Calculated properties

rev-vdW-DF2 run on La_W in free-standing monolayer 2H-WSe₂ (remark: a lower bound, as the guest's own compounds aren't counted; not checked against measurements) finished: formation energy when neutral (W-rich, with La from double-hcp La) = 1.15 eV, formation energy when neutral (Se-rich, with La from double-hcp La) = -0.33 eV
r²SCAN+rVV10 run on Pb_S in free-standing monolayer 2H-WS₂ (remark: not checked against measurements) finished: formation energy when neutral (from fcc Pb and α-S) = 3.24 eV
r²SCAN+rVV10 run on In_S in free-standing monolayer 2H-MoS₂ (remark: a lower bound, as the guest's own compounds aren't counted; not checked against measurements) finished: neutral defect formation energy under Mo-rich conditions, with μ_In referenced to solid In = 1.59 eV, neutral defect formation energy under S-rich conditions, with μ_In referenced to solid In = 2.98 eV